Computed values

Cl1 Rh1 Te1, atomically thin sheet by HSE06 => ionization energy 6.40 eV